r2SCAN molecular dynamics predicts that one impact of a neutral 25 eV F atom on bare W(110) (incident along the normal, on a line that passes 0.87 Å from W at the top and 0.84 Å from W 2.1 Å below the top, slab at 0 K, depths below the host's highest atom, negative above it) (remark: one trajectory, not a mean) has a projectile depth in the 21.4 fs snapshot of -0.69 Å, a projectile depth in the 26.1 fs snapshot of -0.82 Å, a projectile depth in the 34.9 fs snapshot of -1.57 Å, a projectile depth in the 39.1 fs snapshot of -1.98 Å, a projectile depth in the 43.3 fs snapshot of -2.36 Å and a projectile depth in the 52.1 fs snapshot of -3.10 Å.